{"formula": "gas-phase ligand exchange Ru(Me-amd)2(CO)2 + BCl3 → Ru(Me-amd)Cl(CO)2 + BCl2N(C(CH3)(NCH3))(CH3)", "case": "Me-amd: N,N'-dimethylacetamidinate", "xc": "transition-state theory with Eckart tunneling on PW6B95-D3(BJ)//ωB97X-D3(BJ)", "remark": "not checked against measurements; overstated, as the saddle lies below the reactants", "decadic logarithm of the reaction rate constant in cm³ per molecule per second at 100 °C in the high-pressure limit": -13.5, "decadic logarithm of the reaction rate constant in cm³ per molecule per second at 200 °C in the high-pressure limit": -14.1, "decadic logarithm of the reaction rate constant in cm³ per molecule per second at 300 °C in the high-pressure limit": -14.4, "decadic logarithm of the reaction rate constant in cm³ per molecule per second at 400 °C in the high-pressure limit": -14.6}